Simulation summary

We ran r²SCAN, with independent particles on Os2RuZr6 in I4/mmm and found that its 365 nm k value of the film is 3.25 and its 365 nm refractive index (RI) of the film is 3.03.